At the PET-OMAD-S (machine-learned potential) level, Ta2Nb7 (C2/m, No. 12) (pressure: 4 GPa) shows an atomic volume of 17.1 A^3/atom.

According to HSE06, Ba2MgS2Br2 (I4/mmm, No. 139) has an atomic volume of 29.3 A^3/atom.